{"compound": "CSi7", "space_group": "P-4m2", "system": "-3% uniaxial strain along [110]", "method": "r²SCAN", "density of states within about 0.2 eV of the Fermi level [states/eV per atom]": 0.030, "energy relative to the unstrained cell [meV/atom]": 7.615, "uniaxial stress, positive in tension [GPa]": -4.553}
{"compound": "C6H16I2N2Pd", "space_group": "C2/c", "system": "at 1 GPa", "method": "HSE06", "calculated smallest direct gap [eV]": 2.642, "hole mass (harmonic mean over directions) [m_e]": 1.747}
{"compound": "CdLiKS2", "space_group": "C2/m", "method": "LDA", "calculated smallest direct gap [eV]": 1.907}
{"compound": "C4H24Cl2N8NiO8Se4", "space_group": "P-1", "method": "rVV10", "formation energy [eV per atom]": -0.2}
{"compound": "Ta3Sb", "space_group": "Pm-3n", "observed": "a = 5.259 Å (A15)", "method": "r²SCAN", "density [g/cm³]": 15.04, "mean distance to the nearest neighbour [Å]": 2.715, "lattice constant a [Å]": 5.275, "mean distance from the Ta site to its 14 nearest neighbours [Å]": 3.065}
{"compound": "wurtzite CdTe", "system": "-0.8% equibiaxial strain in (10-10)", "observed": "unstrained CdTe (zincblende, F-43m): hole mass = 0.63 m_e (300 K)", "method": "r²SCAN", "hole mass (harmonic mean over directions) [m_e]": 0.263, "energy relative to the unstrained cell [meV/atom]": 1.005, "mean in-plane stress, positive in tension [GPa]": -0.490}
{"compound": "AuNaO2", "space_group": "Cmcm", "system": "uniaxially strained by +3% along [010], zero transverse strain", "method": "PBEsol", "mean distance to the nearest neighbour [Å]": 2.117, "shortest distance from Au to its first shell of neighbours [Å]": 2.007, "longest distance from Au to its first shell of neighbours [Å]": 2.013}
{"compound": "Cs2CuAuC4", "space_group": "P4/mmm", "method": "PET-MAD-S 1.6+D3(BJ) (machine-learned potential)", "formation energy [eV per atom]": 0.2}